Computed values

SrAg2As2 in P4/nmm, No. 129 was studied in GGA-PBE (remark: doubtful: it includes the strain energy of another functional's geometry), where its formation energy equals -0.43 eV atom⁻¹.
Within GGA-PBEsol, CrTiCN in P4/mmm, No. 123 is found to have a polycrystalline longitudinal sound velocity of 9.194 km s⁻¹, a transverse elastic wave velocity in the polycrystal of 5.473 km s⁻¹ and a Debye temperature ΘD from the average sound velocity of 871.1 K.
Within GGA-PBEsol, LaH2F in P6/mmm, No. 191 (+0.8% uniaxial deformation along [11-20]) is found to have a calculated minimum direct energy gap of 2.308 eV.
Within GGA-PBE, Mn2In2Al in Cmce, No. 64 is found to have a formation energy of 0.03 eV atom⁻¹.